First-principles data

Formula	System	Theory	Remark	Result
dissociation of adsorbed CH3NHC into CH2NHC* and H* on Si-terminated CoSi2(111)	-	harmonic transition-state theory on r²SCAN+rVV10//rev-vdW-DF2	the same calculation in rev-vdW-DF2 missed its lab check on barriers	log10 of the forward rate constant in s⁻¹ (200 °C) -3.2; log10 of the forward rate constant in s⁻¹ (300 °C) -0.5; log10 of the forward rate constant in s⁻¹ (400 °C) 1.3; log10 of the backward rate constant in s⁻¹ (300 °C, per site at unit coverages) -0.8
gas-phase dissociative electron attachment e⁻ + InCl2(NMe2) → InCl2 + NMe2⁻	-	PBE0-D3(BJ)//ωB97X-D3(BJ)	not checked against measurements	thermochemical threshold energy at 0 K 1.80 eV
amorphous InGaZnO4 with a low mass density of 5.53 g cm⁻³	Ga atom (neighbours O at 1.83, 1.84 and 1.86 Å; nearest metal In at 2.94 Å; 1.67 Å from the defect) with the most spin in its sphere at an O vacancy (charge +1; the missing O was bonded to 2 In, 1 Ga and 1 Zn; nearest metals Ga at 1.7 Å, Zn at 2.0 Å, In at 2.5 Å, In at 2.9 Å and Ga at 3.2 Å)	r2SCAN	a learned potential made the glass; this form is never the stable one in HSE06	net s spin on the atom (in its PAW sphere) 0.071 electrons; net p spin on the atom (in its PAW sphere) 0.081 electrons; net d spin on the atom (in its PAW sphere) 0.014 electrons
tetragonal P42/nmc HfO2 with La and Ta substituting 12.5% and 12.5% of the cations, respectively	zero stress, one Hf24La4Ta4O64 special quasirandom structure (SQS)	LDA	the same calculation in r2SCAN+rVV10 missed its lab check; the tetragonal cell is distorted, and is tetragonal only on average	mean static permittivity (at fixed strain) 33.3; lowest principal static permittivity (at fixed strain) 24.4; middle principal static permittivity (at fixed strain) 32.8; highest principal static permittivity (at fixed strain) 42.5